At the r2SCAN+rVV10 level, Ce dopant on the Zr site at the 180° (010) domain wall in orthorhombic Pca2_1 ZrO2 (with the tetragonal pattern reversed and the polar layers in register, which is locally Pbca, charge 0, defect at (0, 0, 0) of the non-polar parent's cell, one defect per 54 Å² of wall) shows a shortest bond length of Ce at its most favorable position at the domain wall of 2.14 angstrom, a q_Bader(Ce) at the most stable domain-wall site of 2.41 e, a smallest Ce bond length, lower-energy domain of 2.13 angstrom and a net atomic charge of Ce from Bader analysis, preferred domain of 2.41 e.